{"formula": "aluminum arsenide/AlAs0.8125P0.1875 interface on GaAs0.9375Sb0.0625(001)", "xc": "HSE06 with spin–orbit coupling", "band offset CBM(AlAs0.8125P0.1875) − CBM(AlAs) [eV]": -0.112, "band offset VBM(AlAs) − VBM(AlAs0.8125P0.1875) [eV]": 0.058, "computed band gap of AlAs [eV]": 1.971, "computed band gap of AlAs0.8125P0.1875 [eV]": 1.917}